First-principles data

At the r2SCAN+rVV10 level, tetragonal Al2TeSe2 in I41md shows a percent change in lattice parameter a per 1% change in volume of 0.29 and a Δc/c_0 in percent at a ΔV/V_0 of 1% of 0.42.
At the r2SCAN level, hexagonal Pt2Te in P63/mmc shows a percent change in lattice parameter a per 1% change in volume of 0.35 and a Δc/c_0 in percent at a ΔV/V_0 of 1% of 0.30.
At the r2SCAN level, LaCu2O4 in I41/a shows a percent change in lattice parameter a per 1% change in volume of 0.43 and a Δc/c_0 in percent at a ΔV/V_0 of 1% of 0.14.
According to r2SCAN, barite-type BaSeO4 has a percent change in lattice parameter a per 1% change in volume of 0.25, a per cent change in b-axis length for a unit-cell volume change of 1 per cent of 0.43 and a Δc/c_0 in percent at a ΔV/V_0 of 1% of 0.32.
At the r2SCAN level, δ-WN shows a percent change in lattice parameter a per 1% change in volume of 0.38 and a Δc/c_0 in percent at a ΔV/V_0 of 1% of 0.25.
According to r2SCAN, tetragonal FeAl3 in P42/mnm has a percent change in lattice parameter a per 1% change in volume of 0.24 and a Δc/c_0 in percent at a ΔV/V_0 of 1% of 0.52.
At the r2SCAN level, hexagonal Bi2Ta3S6 in P63/mcm shows a percent change in lattice parameter a per 1% change in volume of 0.30 and a Δc/c_0 in percent at a ΔV/V_0 of 1% of 0.39.
At the r2SCAN level, orthorhombic HfO2 in Pbca shows a percent change in lattice parameter a per 1% change in volume of 0.15, a per cent change in b-axis length for a unit-cell volume change of 1 per cent of 0.48 and a Δc/c_0 in percent at a ΔV/V_0 of 1% of 0.37.
According to r2SCAN, SrHCl in P4/nmm has a percent change in lattice parameter a per 1% change in volume of 0.30 and a Δc/c_0 in percent at a ΔV/V_0 of 1% of 0.41.
At the r2SCAN level, CuPt-ordered GaAlAs2 shows a percent change in lattice parameter a per 1% change in volume of 0.34 and a Δc/c_0 in percent at a ΔV/V_0 of 1% of 0.33.
According to r2SCAN, stannite Cu2ZnGeS4 has a percent change in lattice parameter a per 1% change in volume of 0.33 and a Δc/c_0 in percent at a ΔV/V_0 of 1% of 0.34.
According to r2SCAN+U, monoclinic V(BF4)F in C2/c has a percent change in lattice parameter a per 1% change in volume of 0.20, a per cent change in b-axis length for a unit-cell volume change of 1 per cent of 0.62 and a Δc/c_0 in percent at a ΔV/V_0 of 1% of 0.28.